{"compound": "gaseous Sb(OMe)", "system": "name: methoxoantimony", "method": "ωB97X-D3(BJ)", "stockholder (Hirshfeld) charge on Sb [e]": 0.21, "methoxo ligand charge (Hirshfeld) [e]": -0.21, "Hirshfeld spin density on Sb": 1.82, "methoxido ligand spin population from Hirshfeld analysis": 0.18}
{"compound": "gaseous SbOF⁺", "system": "doublet, cation of: fluorooxoantimony", "method": "ωB97X-D3(BJ)", "stockholder (Hirshfeld) charge on Sb [e]": 1.19, "stockholder (Hirshfeld) charge on O [e]": -0.05, "stockholder (Hirshfeld) charge on F [e]": -0.14, "Hirshfeld spin density on Sb": 0.01, "Hirshfeld spin density on O": 0.96, "Hirshfeld spin density on F": 0.03}
{"compound": "gaseous Sb(SiH3)2⁺", "system": "singlet, cation of: bis(silyl)antimony", "method": "ωB97X-D3(BJ)", "stockholder (Hirshfeld) charge on Sb [e]": 0.55, "Hirshfeld charge on each silyl ligand [e]": 0.22}
{"compound": "gaseous SbOCl⁺", "system": "doublet, cation of: chlorooxoantimony", "method": "ωB97X-D3(BJ)", "stockholder (Hirshfeld) charge on Sb [e]": 1.00, "stockholder (Hirshfeld) charge on O [e]": -0.07, "stockholder (Hirshfeld) charge on Cl [e]": 0.07, "Hirshfeld spin density on Sb": 0.00, "Hirshfeld spin density on O": 0.94, "Hirshfeld spin density on Cl": 0.05}
{"compound": "gaseous Sb(CF3)3⁻", "system": "doublet, anion of: tris(trifluoromethyl)antimony", "method": "ωB97X-D3(BJ)", "stockholder (Hirshfeld) charge on Sb [e]": 0.05, "least positive Hirshfeld charge on one trifluoromethyl ligand [e]": -0.38, "most positive Hirshfeld charge on one trifluoromethyl ligand [e]": -0.28, "Hirshfeld spin density on Sb": 0.64, "lowest Hirshfeld spin population on one trifluoromethyl ligand": 0.04, "highest Hirshfeld spin population on one trifluoromethyl ligand": 0.16}
{"compound": "gaseous SbI⁻", "system": "doublet, anion of: antimony monoiodide", "method": "ωB97X-D3(BJ)", "stockholder (Hirshfeld) charge on Sb [e]": -0.60, "stockholder (Hirshfeld) charge on I [e]": -0.40, "Hirshfeld spin density on Sb": 0.93, "Hirshfeld spin density on I": 0.07}
{"compound": "gaseous SbH2(OMe)⁻", "system": "doublet, anion of: dihydrido(methoxo)antimony", "method": "ωB97X-D3(BJ)", "stockholder (Hirshfeld) charge on Sb [e]": -0.26, "Hirshfeld net atomic charge of each hydrogen atom bonded only to the central antimony atom [e]": -0.10, "methoxo ligand charge (Hirshfeld) [e]": -0.54, "Hirshfeld spin density on Sb": 0.78, "Hirshfeld spin population on each terminal H atom bonded to the central Sb": 0.03, "methoxido ligand spin population from Hirshfeld analysis": 0.16}
{"compound": "gaseous Sb(SiMe3)", "system": "name: (trimethylsilyl)antimony", "method": "ωB97X-D3(BJ)", "stockholder (Hirshfeld) charge on Sb [e]": -0.03, "Hirshfeld charge on the trimethylsilyl ligand [e]": 0.03, "Hirshfeld spin density on Sb": 1.82, "Hirshfeld spin population on the trimethylsilyl ligand": 0.18}
{"compound": "gaseous SbCl2", "system": "name: antimony dichloride", "method": "ωB97X-D3(BJ)", "stockholder (Hirshfeld) charge on Sb [e]": 0.36, "partial charge per Cl atom (Hirshfeld) [e]": -0.18, "Hirshfeld spin density on Sb": 0.84, "unpaired spin population on each chlorine from Hirshfeld analysis": 0.08}
{"compound": "gaseous Sb(OH)2⁻", "system": "singlet, anion of: dihydroxoantimony", "method": "ωB97X-D3(BJ)", "stockholder (Hirshfeld) charge on Sb [e]": -0.33, "net Hirshfeld charge per coordinated OH group [e]": -0.33}
{"compound": "gaseous Sb(SiH3)3⁺", "system": "doublet, cation of: tris(silyl)antimony", "method": "ωB97X-D3(BJ)", "stockholder (Hirshfeld) charge on Sb [e]": 0.27, "Hirshfeld charge on each silyl ligand [e]": 0.25, "Hirshfeld spin density on Sb": 0.78, "Hirshfeld spin population on each silyl ligand": 0.07}
{"compound": "gaseous Sb(SiMe3)⁻", "system": "doublet, anion of: (trimethylsilyl)antimony", "method": "ωB97X-D3(BJ)", "stockholder (Hirshfeld) charge on Sb [e]": -0.64, "Hirshfeld charge on the trimethylsilyl ligand [e]": -0.37, "Hirshfeld spin density on Sb": 0.88, "Hirshfeld spin population on the trimethylsilyl ligand": 0.12}
{"compound": "gaseous SbCl4⁺", "system": "singlet, cation of: antimony tetrachloride", "method": "ωB97X-D3(BJ)", "stockholder (Hirshfeld) charge on Sb [e]": 0.72, "partial charge per Cl atom (Hirshfeld) [e]": 0.07}
{"compound": "gaseous SbHCl⁺", "system": "singlet, cation of: chlorohydridoantimony", "method": "ωB97X-D3(BJ)", "stockholder (Hirshfeld) charge on Sb [e]": 0.93, "stockholder (Hirshfeld) charge on H [e]": 0.01, "stockholder (Hirshfeld) charge on Cl [e]": 0.06}
{"compound": "gaseous SbH2Br", "system": "name: bromodihydridoantimony", "method": "ωB97X-D3(BJ)", "stockholder (Hirshfeld) charge on Sb [e]": 0.28, "partial charge per H atom (Hirshfeld) [e]": -0.05, "stockholder (Hirshfeld) charge on Br [e]": -0.18}
{"compound": "gaseous SbEt2⁺", "system": "singlet, cation of: diethylantimony", "method": "ωB97X-D3(BJ)", "stockholder (Hirshfeld) charge on Sb [e]": 0.67, "least positive Hirshfeld charge on one ethyl ligand [e]": 0.10, "most positive Hirshfeld charge on one ethyl ligand [e]": 0.23}
{"compound": "gaseous Sb(NMe2)3⁻", "system": "doublet, anion of: tris(dimethylamido)antimony", "method": "ωB97X-D3(BJ)", "remark": "the ion is at best metastable", "stockholder (Hirshfeld) charge on Sb [e]": 0.19, "min. Hirshfeld charge, single NMe2 ligand [e]": -0.41, "max. Hirshfeld charge per NMe₂ ligand [e]": -0.37, "Hirshfeld spin density on Sb": 0.56, "minimum Hirshfeld spin population on a single dimethylamido ligand": 0.07, "max. Hirshfeld spin on one NMe2 ligand": 0.18}
{"compound": "gaseous SbFCl", "system": "name: chlorofluoroantimony", "method": "ωB97X-D3(BJ)", "stockholder (Hirshfeld) charge on Sb [e]": 0.43, "stockholder (Hirshfeld) charge on F [e]": -0.26, "stockholder (Hirshfeld) charge on Cl [e]": -0.17, "Hirshfeld spin density on Sb": 0.86, "Hirshfeld spin density on F": 0.06, "Hirshfeld spin density on Cl": 0.08}
{"compound": "gaseous Sb(CF3)2⁺", "system": "singlet, rearranged, cation of: bis(trifluoromethyl)antimony", "method": "ωB97X-D3(BJ)", "stockholder (Hirshfeld) charge on Sb [e]": 0.74}
{"compound": "gaseous SbFCl2", "system": "name: dichlorofluoroantimony", "method": "ωB97X-D3(BJ)", "stockholder (Hirshfeld) charge on Sb [e]": 0.57, "stockholder (Hirshfeld) charge on F [e]": -0.25, "partial charge per Cl atom (Hirshfeld) [e]": -0.16}
{"compound": "gaseous SbI2", "system": "name: antimony diiodide", "method": "ωB97X-D3(BJ)", "stockholder (Hirshfeld) charge on Sb [e]": 0.21, "partial charge per I atom (Hirshfeld) [e]": -0.11, "Hirshfeld spin density on Sb": 0.80, "unpaired spin population on each iodine from Hirshfeld analysis": 0.10}
{"compound": "gaseous SbH2(NHMe)⁺", "system": "doublet, cation of: dihydrido(methylamido)antimony", "method": "ωB97X-D3(BJ)", "stockholder (Hirshfeld) charge on Sb [e]": 0.57, "Hirshfeld net atomic charge of each hydrogen atom bonded only to the central antimony atom [e]": 0.00, "Hirshfeld charge on the methylamido ligand [e]": 0.43, "Hirshfeld spin density on Sb": 0.12, "Hirshfeld spin population on each terminal H atom bonded to the central Sb": 0.03, "Hirshfeld spin population on the methylamido ligand": 0.82}
{"compound": "gaseous SbH", "system": "name: antimony monohydride", "method": "ωB97X-D3(BJ)", "stockholder (Hirshfeld) charge on Sb [e]": 0.07, "stockholder (Hirshfeld) charge on H [e]": -0.07, "Hirshfeld spin density on Sb": 1.96, "Hirshfeld spin density on H": 0.04}
{"compound": "gaseous SbOCl⁻", "system": "doublet, anion of: chlorooxoantimony", "method": "ωB97X-D3(BJ)", "stockholder (Hirshfeld) charge on Sb [e]": -0.01, "stockholder (Hirshfeld) charge on O [e]": -0.57, "stockholder (Hirshfeld) charge on Cl [e]": -0.42, "Hirshfeld spin density on Sb": 0.72, "Hirshfeld spin density on O": 0.24, "Hirshfeld spin density on Cl": 0.04}
{"compound": "gaseous SbF2Cl⁺", "system": "doublet, cation of: chlorodifluoroantimony", "method": "ωB97X-D3(BJ)", "stockholder (Hirshfeld) charge on Sb [e]": 1.07, "partial charge per F atom (Hirshfeld) [e]": -0.12, "stockholder (Hirshfeld) charge on Cl [e]": 0.16, "Hirshfeld spin density on Sb": 0.49, "unpaired spin population on each fluorine from Hirshfeld analysis": 0.11, "Hirshfeld spin density on Cl": 0.28}
{"compound": "gaseous SbH2Me", "system": "name: dihydrido(methyl)antimony", "method": "ωB97X-D3(BJ)", "stockholder (Hirshfeld) charge on Sb [e]": 0.20, "Hirshfeld net atomic charge of each hydrogen atom bonded only to the central antimony atom [e]": -0.06, "sum of Hirshfeld atomic charges over the CH3 ligand [e]": -0.08}